DFT results

With GGA-PBEsol, we obtain for diffusion of the pair of substitutional Ta and a vacancy on Si sites along the (112)[1-10] symmetric tilt grain boundary in C11b WSi2 (remark: not checked against measurements) a migration barrier (along [11-1]) of 5.07 eV.
Calculations on La on Hf's site next to interstitial Cu in monoclinic HfO2 [P21/c] (net spin 1 μB at charge +1 and 0 μB at charge 0) with DD-r2SCAN (remark: one vibration describes it poorly; the host also self-traps holes; such values missed their lab check) yield an emission width at 0 K (hole capture at charge 0) of 0.47 eV.
With RPBE, we obtain for a single Zr adatom on the Ni(100) surface a distance to the nearest Ni atom (at the easiest hop's saddle) of 2.24 Å, a height above the clean surface's outermost atom (at the easiest hop's saddle) of 1.65 Å, a Bader charge (at the easiest hop's saddle) of 1.15 e and a magnitude of its Hirshfeld spin moment (at the easiest hop's saddle) of 0.35 μB.
Calculations on v_Al in theta-alumina [No. 12] (4-fold O-coordinated Al site, mean distance 1.77 Å, total magnetic moment 2 μB for q = -1 and 1 μB for q = -2, metastable configuration for q = -1) with HSE06 yield a mass-weighted displacement ΔQ between the charge states (-1/-2) of 1.54 amu^½ Å and a largest displacement of an atom between the charge states (-1/-2) of 0.13 Å.
Calculations on a single Hf adatom on Os(0001) with r2SCAN+rVV10 yield a distance to the nearest Os atom (at the easiest hop's saddle) of 2.47 Å, a height above the clean surface's outermost atom (at the easiest hop's saddle) of 2.00 Å, a Bader charge (at the easiest hop's saddle) of 1.29 e and a magnitude of its Hirshfeld spin moment (at the easiest hop's saddle) of 0.00 μB.
With LAK with a full core hole on r2SCAN geometries, we obtain for an O atom (neighbours Ga at 1.87 Å (which has 4 O), Zn at 1.98 Å (4 O), Zn at 2.00 Å (4 O), Zn at 2.09 Å (4 O)) in amorphous GaZnO_x (Ga/Zn = 1/2) (pristine structure from quench run 2, 1 eV line broadening, absolute energy scale set by the measured peak of ZnO) (remark: such values missed their lab check; a learned potential made the glass) an onset of the O K-edge absorption (where the cross-section reaches 0.25 Mb) of 532.56 eV, a centroid of the O K-edge absorption (over 528 to 548 eV) of 538.48 eV and a peak energy of the O K-edge absorption (the only peak) of 537.3 eV.
Calculations on breakdown of CH2NH already adsorbed on Co/Si-terminated CoSi2(110) into CH2* and NH* with harmonic transition-state theory on rev-vdW-DF2 (remark: this method missed its lab check on barriers) yield a log10 of the forward rate constant in s⁻¹ (200 °C) of 4.3, a log10 of the forward rate constant in s⁻¹ (300 °C) of 5.8, a log10 of the forward rate constant in s⁻¹ (400 °C) of 6.9, a log10 of the backward rate constant in s⁻¹ (300 °C, per site at unit coverages) of -1.3 and a log10 of the reaction probability per collision from the gas (300 °C) of 0.0.
Calculations on Li_Al in w-aluminum nitride (M_tot = 2 μ_B at q = 0, M_tot = 1 μ_B at q = -1) with DD-r2SCAN (remark: such barriers missed their lab check, and real ones can be far lower) yield a Marcus capture barrier (hole capture at charge -1) of 0.17 eV.
With r2SCAN+rVV10, we obtain for ZnCl2 (CdI2 type) on PtS2 as a parallel bilayer in the laterally shifted AbC BcA stacking (bottom-up stacking notation, uppercase anions, strained into a commensurate 1×1 cell) (remark: not checked against measurements) a valence band maximum relative to the vacuum above (at 0.25 of the way from Γ to K) of -6.516 eV, a share of the valence band maximum on layer 1 from the bottom of 97 %, a share of the valence band maximum on layer 2 from the bottom of 3 %, a conduction band minimum relative to the vacuum above (at 0.46 of the way from Γ to M) of -4.502 eV, a share of the conduction band minimum on layer 1 from the bottom of 99 % and a share of the conduction band minimum on layer 2 from the bottom of 1 %.
With harmonic transition-state theory on r2SCAN+rVV10//rev-vdW-DF2, we obtain for the reaction Si3H8* → SiH3SiHSiH3* + H* on Ni/Si-terminated NiSi(111) precovered with 1.9 (EtCp) per nm² (1.54 nm² cell) (remark: the same calculation in rev-vdW-DF2 missed its lab check on clean surfaces' barriers) a log10 of the forward rate constant in s⁻¹ (200 °C) of 12.0, a log10 of the forward rate constant in s⁻¹ (300 °C) of 12.1, a log10 of the forward rate constant in s⁻¹ (400 °C) of 12.1, a log10 of the backward rate constant in s⁻¹ (300 °C, per site at unit coverages) of 0.7 and a log10 of the reaction probability per collision from the gas (300 °C, if the layer doesn't block it) of 0.0.
With HSE06, we obtain for V_N near the Al2O3/Al0.25Ga0.75N(0001) interface (0.9-Å depth in Al0.25Ga0.75N relative to interface 2, (000-1) (N-polar) Al0.25Ga0.75N face adjoining Al2O3, bonded to 1 Al plus 3 Ga atoms) (remark: one site in one model; this method missed its lab check) an isotropic Ga-69 hyperfine coupling of the atom with the most spin (charge state +2) of 223.3 MHz.
Calculations on a Zn atom (with a share of the trapped electrons; neighbours O at 1.95, 2.01 and 2.05 Å; nearest metal In at 2.56 Å; 4.64 Å from the defect) at interstitial H (charge -1; as a hydroxyl; nearest metals Zn at 2.5 Å, Zn at 2.7 Å, In at 2.8 Å, Zn at 2.8 Å and In at 3.1 Å) in amorphous In-Zn oxide (In:Zn = 1:2) with r²SCAN (remark: not checked against measurements; a learned potential made the glass; it may ionize in a larger cell; metals trap two of the electrons, and in HSE06 such forms are almost never as stable as charge +1; includes a lasting rearrangement of the glass; without the cell's charged background, about 0.2 eV higher per unit of positive charge; with the core hole its sign may differ) yield an initial-state Zn 1s binding-energy shift (relative to its element's mean in the defect-free film) of 0.83 eV and an initial-state Zn 1s binding-energy shift (relative to the same atom without the defect) of 0.46 eV.